Formula; Space group; Case; Theory; Remark; Result
LuAuAl; P-62m, no. 189; r²SCAN geometry; r2SCAN + spin-orbit coupling + Boltzmann transport with a constant mean free path; not checked against measurements; "transverse orbital magnetoresistance Δρ/ρ (averaged over three axes, with field times mean free path at 100 T nm) 1.6 %; transverse orbital magnetoresistance Δρ/ρ (averaged over three axes, with field times mean free path at 1000 T nm) 36 %; longitudinal orbital magnetoresistance Δρ/ρ (averaged over three axes, with field times mean free path at 100 T nm) 0.61 %; longitudinal orbital magnetoresistance Δρ/ρ (averaged over three axes, with field times mean free path at 1000 T nm) 13 %"
Hf(N(CH3)2)3 adsorbed on Hf/N-terminated HfN(100); -; -; rev-vdW-DF2; the program warned about an electronic state; "net Bader charge on the adsorbate -0.53 e; work function change on adsorption (one adsorbate per 1.54 nm²) 0.10 eV; highest harmonic wavenumber of the adsorbate 2995 cm-1"
a-InGaZnO4 (low density, 4.75 g/cc); -; "O atom (bonded to 2 Ga and 1 Zn; 3.42 Å from the defect) at interstitial H (charge -1; as H on metal; nearest metals Ga at 1.6 Å, Zn at 2.1 Å, Ga at 3.2 Å, Zn at 3.4 Å and In at 3.7 Å)"; r²SCAN; "such values missed their lab check; a learned potential made the glass; usually not the lowest form at this charge"; "quadrupole coupling C_Q of ¹⁷O 4.61 MHz; field-gradient asymmetry η 0.67"
gas-phase reaction Ge(dmap)2 + H2O → Ge(OH)(dmap) + Hdmap; -; dmap: 1-dimethylamino-2-propoxo; CCSD(T)//PBE0-D3(BJ); not checked against measurements; reaction enthalpy at 298 K 27.7 kJ/mol